Computed values

DFT-r2SCAN run on a-InGaZnO4 at a low density of 5.53 g/cm³, O atom (bonded to 1 In and 2 Ga; 2.57 Å from the defect) at interstitial H (charge -1; as a hydroxyl; nearest metals Ga at 2.4 Å, In at 2.6 Å, In at 2.7 Å, Ga at 2.7 Å and Ga at 2.9 Å) (remark: not checked against measurements; a learned potential made the glass; metals trap two of the electrons, and in HSE06 such forms are almost never as stable as charge +1; without the cell's charged background, about 0.2 eV higher per unit of positive charge; with the core hole its sign may differ) finished: ΔEB(O 1s, initial state) with respect to the pristine-film O average = -0.31 eV, initial-state O 1s core-level binding energy shift relative to the same atom in the defect-free structure = -0.50 eV